First-principles data

1. InAlSb2 in P-4m2, #115, +0.8% strain applied along the [001] axis: PBEsol calculated E_g 0.52 eV